DFT results

With rev-vdW-DF2, we obtain for the reaction H2* → 2 H* on Al-terminated θ-CuAl2(001) precovered with 21.9 H per nm² (lateral cell area: 1.46 nm²) (remark: the surface itself rearranges; the layer rearranges into a higher form than its reference, and a lower one may exist) a H-H distance in the transition state (breaking bond) of 1.09 Å, a magnitude of the transition state's imaginary frequency (rigid slab) of 1023 cm-1, a net Bader charge on the adsorbate in the transition state of -0.55 e and a zero-point correction to the forward barrier of 0.01 eV.